DFT results

According to DFT (r2SCAN), an ultrathin sheet of ordered InSe0.25S0.75 has a calculated band gap of 2.15 eV. At the hybrid DFT (HSE06) level, BaPdAg2In4 in R-3m, #166 shows a calculated band gap of 0.00 eV. At the hybrid DFT (HSE06) level, the (1 0 0) surface plane of TaNb8 in I4/mmm, #139 (14.7 Å film) shows a calculated band gap of 0.00 eV. According to hybrid DFT (HSE06), CdAl4As2P2S in Pm, #6 has a calculated band gap of 2.16 eV.